We ran PET-MAD-S 1.6 (machine-learned potential) on LaIrPb3 (space group I4mm) and found that its E_f is -0.28 eV/atom. We ran DFT-LDA on ZrV2N3 (space group I4/mmm) (remark: doubtful: it includes the strain energy of another functional's geometry) and found that its E_f is -1.78 eV/atom. When IrRhAl2 (space group P4/mmm) is calculated with WC, the E_f is -1.00 eV/atom. We ran DFT (PBE) on In8N7As (space group Cm) and found that its E_f is 0.17 eV/atom.